First-principles data

| compound | space group | system | theory | remark | result | experiment |
|---|---|---|---|---|---|---|
| Mn3Fe3Ga2 | P-4m2 | - | DFT (r2SCAN) | - | enthalpy of formation -0.10 eV/atom | - |
| MnF₃ (manganese(III) fluoride) | C2/c, No. 15 | - | PBEsol+DMFT at 600 K | - | magnetic-ion contribution to the states at the poorer edge of that gap 77 % | - |
| Pb₂TeS | R3̄m, No. 166 | - | hybrid DFT (HSE06) | - | computed minimum direct band gap 1.05 eV | - |
| CoAl₂F₉ (101̄0) | P3̄m1, No. 164 | - | DFT (r2SCAN) | may be polar | surface energy 1.30 J/m2 | - |
| CuMg₂V₂O₈ | P2₁/c, No. 14 | - | r2SCAN+rVV10 | - | cell volume per atom 10.9 Å3/atom | - |
| AgSc₅S₈ | F4̄3m, No. 216 | - | DFT (r2SCAN) | - | cell volume per atom 22.1 Å3/atom | - |
| Na₄Li₅(BO₃)₃ | C2/c, No. 15 | - | DFT (r2SCAN) | - | bulk modulus B0 70 GPa | - |
| CaSc₂O | P6₃/mmc, No. 194 | nonmagnetic calculation | DFT (r2SCAN) | - | cell volume per atom 20.1 Å3/atom | - |
| La₂MgO₄ (001) | Cmce, No. 64 | - | DFT (r2SCAN) | - | surface energy 1.11 J/m2 | - |
| Sr3Y4O9 | R32 | - | r2SCAN+rVV10 | - | enthalpy of formation -3.52 eV/atom | - |
| As2S5 | Fdd2 | - | the RPA on formation and cohesion (on r2SCAN's orbitals) | from grey As | formation energy in the random phase approximation -0.07 eV/atom | As2S5 (phase not stated): formation enthalpy = -146 kJ/mol (298 K) |
| Ag₂BeSiSe₄ (101) | I4̄, No. 82 | - | DFT (r2SCAN) | - | surface energy 0.36 J/m2 | - |
| Heusler TmPd₂Sn (111) | - | - | r2SCAN+rVV10 | - | surface energy 1.60 J/m2 | - |
| FeGaGe | Fddd | (010) surface | DFT (r2SCAN) | - | E_vac − EF 4.44 eV | - |
| CuNi₃O₄ | Cmmm, No. 65 | - | r2SCAN+U | the magnetic order is undecided | magnetization M 0.00 μB/atom | - |
| Bi₁₄CrO₂₄ | P1, No. 1 | - | hybrid DFT (HSE06) | - | computed minimum direct band gap 3.24 eV | - |